{"compound": "2H-MoS2", "space_group": "P63/mmc", "system": "C on S's site next to C on S's site, 2H polytype, at the measured lattice, charge -2, D3h symmetry", "method": "RPBE", "bond length C-C (at the defect) [Å]": 1.677}